Calculated properties

Within r2SCAN+rVV10, intermetallic Cu4Zn3 (space group Immm) (under 2.5 GPa) is found to have a cell volume per atom of 11.9 Å³/atom.
Within PBEsol, BaGe2O3 (space group C2/c) (under 2 GPa) is found to have a median optical transition energy of 5.282 eV.
C3H12AlN (space group R3m) (under 3 GPa) was studied in optB88-vdW, where its cell volume per atom equals 7.8 Å³/atom.
In4AlPAs4 (space group Cm) (-1% biaxial strain in the (001) plane) was studied in SevenNet-l3i5+D3(BJ) (machine-learned potential), where its cell volume per atom equals 26.4 Å³/atom.